Formula	Space group	Case	Method	Result
Mg2(CN2)Cl2	P-3m1, trigonal	-	r2SCAN	mass per unit volume 2.36 g/cm3; formation energy with respect to competing phases 38 meV/atom; cohesive energy of the solid 4.64 eV/atom
L10 FePd	-	-	r2SCAN	mass per unit volume 9.84 g/cm3; formation energy with respect to competing phases 3 meV/atom; cohesive energy of the solid 4.50 eV/atom; DOS at the Fermi level 0.61 per eV per atom
intermetallic BaPtZn	P6_3/mmc, hexagonal	-	r²SCAN+rVV10	mass per unit volume 8.62 g/cm3; formation energy with respect to competing phases -35 meV/atom; cohesive energy of the solid 4.05 eV/atom; DOS at the Fermi level 0.34 per eV per atom
lithium aluminum titanium oxide (Li6Al2TiO8)	P-1, triclinic	-	r2SCAN	mass per unit volume 2.60 g/cm3; formation energy with respect to competing phases 43 meV/atom; cohesive energy of the solid 5.31 eV/atom
NbO2Cl	P4/nmm, tetragonal	-	r²SCAN+D4	mass per unit volume 3.39 g/cm3
ScOF	Fddd	-	r2SCAN	mass per unit volume 3.81 g/cm3; cohesive energy of the solid 6.62 eV/atom
NiFe2As2Te4	P2_1/c, monoclinic	-	r²SCAN+rVV10	mass per unit volume 7.91 g/cm3; formation energy with respect to competing phases 55 meV/atom; cohesive energy of the solid 3.56 eV/atom
Zr3I2Cl	Cm, monoclinic	-	optB86b-vdW	mass per unit volume 5.72 g/cm3; formation energy with respect to competing phases 50 meV/atom; DOS at the Fermi level 0.17 per eV per atom
LaRh6AlGe3	P-6m2	-	r2SCAN	mass per unit volume 9.65 g/cm3; formation energy with respect to competing phases 30 meV/atom; cohesive energy of the solid 5.52 eV/atom; DOS at the Fermi level 0.41 per eV per atom
RbVO2(IO3)2	P-1, triclinic	-	r2SCAN	mass per unit volume 4.37 g/cm3; formation energy with respect to competing phases -9 meV/atom; cohesive energy of the solid 3.78 eV/atom
lutetium indium telluride (Lu3InTe5)	P2_1/m, monoclinic	-	r²SCAN+rVV10	mass per unit volume 7.26 g/cm3; formation energy with respect to competing phases 34 meV/atom; cohesive energy of the solid 4.52 eV/atom
sodium lithium tin oxide (Na4Li2SnO5)	I4mm, tetragonal	-	r²SCAN+rVV10	mass per unit volume 3.72 g/cm3; formation energy with respect to competing phases 27 meV/atom; cohesive energy of the solid 3.93 eV/atom
lithium zinc beryllium oxide (Li4ZnBeO4)	I222, orthorhombic	-	r2SCAN	mass per unit volume 3.12 g/cm3; cohesive energy of the solid 4.33 eV/atom
titanium cadmium nitride (Ti4Cd5N3)	R-3m, rhombohedral	-	r2SCAN	mass per unit volume 7.50 g/cm3; formation energy with respect to competing phases 19 meV/atom; cohesive energy of the solid 4.22 eV/atom; DOS at the Fermi level 0.40 per eV per atom
intermetallic LaBi2	Pnnm, orthorhombic	ISPIN = 1	r2SCAN	mass per unit volume 9.43 g/cm3; cohesive energy of the solid 3.69 eV/atom; DOS at the Fermi level 0.437 per eV per atom
zinc beryllium sulfide (Zn3BeS4)	R3m, rhombohedral	-	r²SCAN+rVV10	mass per unit volume 3.82 g/cm3; formation energy with respect to competing phases 36 meV/atom; cohesive energy of the solid 3.66 eV/atom